First-principles data

At the HSE06 on r²SCAN+rVV10 geometries level, a free-standing (011) film of 8 cation layers cut from polar orthorhombic (Pca21) Hf0.5Zr0.5O2 (polar axis c, Hf and Zr in alternate planes, with 1 × (F⁻ added on the positive face and H⁺ added on the negative face) per 37 Å² cell) (remark: not checked against measurements; the bare film is only metastable) shows an E_ads per charge pair put on the faces of the bare film by taking up HF (negative if favourable) of -3.180 eV.